Task: estimate the HSE06 hybrid DFT result for C on Si's site next to Sn on Si's site in alpha-quartz SiO2 in P3221 (remark: the host may rearrange around C_Si–Sn_Si(-2); some electrons of C_Si(-2) may be the host's own; the host may rearrange around C_Si(-2)).
Answer: association energy (energy cost of separating the pair) for n-type limit, EF = Ec 2.52 eV

Task: estimate the r2SCAN meta-GGA result for Ge on Y's site next to interstitial O in cubic Y2O3 in Ia-3.
Answer: association energy (energy cost of separating the pair) for Ge_Y[+1] + O_i[+1] ⇌ (Ge_Y–O_i)[+2] 0.46 eV, association energy (energy cost of separating the pair) for Ge_Y[+1] + O_i[0] ⇌ (Ge_Y–O_i)[+1] 0.53 eV and association energy (energy cost of separating the pair) for Ge_Y[-1] + O_i[-2] ⇌ (Ge_Y–O_i)[-3] -0.20 eV

Task: estimate the HSE06 hybrid DFT result for the Si_Hf–V_Hf pair in monoclinic hafnia in P21/c (remark: the host may rearrange around Si_Hf–v_Hf(0); Si_Hf–v_Hf can rearrange into a lower defect; the host may rearrange around v_Hf(0)).
Answer: association energy (energy cost of separating the pair) for neutral pair from neutral constituents 1.03 eV

Task: estimate the HSE06 hybrid DFT result for the Mg_Al–Mg_Al pair in α-aluminum oxide.
Answer: association energy (energy cost of separating the pair) for EF = Ev + Eg/2 -0.48 eV, association energy (energy cost of separating the pair) for n-type limit, EF = Ec -0.48 eV and association energy (energy cost of separating the pair) for neutral pair from neutral constituents 0.31 eV